With r²SCAN+rVV10, we obtain for KPd3Te4 (Fmm2) a net magnetic moment μ of 0.00 μB per atom.
Calculations on the (310) surface of Y12Ni6Tl (Im-3) with r²SCAN yield a surface energy γ of 1.22 J/m^2.
With r²SCAN, we obtain for SnPb3Te4 (P4/mmm) a formation energy from the elements of -0.44 eV/atom.
With r²SCAN, we obtain for the (0001) surface of Hf2GaC (P63/mmc) a r²SCAN ΔE_ads(F) of -3.314 eV.
With r²SCAN+rVV10, we obtain for a tetragonal W5Si3(211) slab a surface energy γ of 2.78 J/m^2.
Calculations on InPd2Ba (Pmmn) with r²SCAN yield a formation energy from the elements of -0.70 eV/atom.
Calculations on YTi4N6 (C2/m) with r²SCAN yield a formation energy from the elements of -1.64 eV/atom.
Calculations on GaGe2Bi (I-42d) with r²SCAN+rVV10 yield a mean atomic volume of 27.1 Å^3/atom.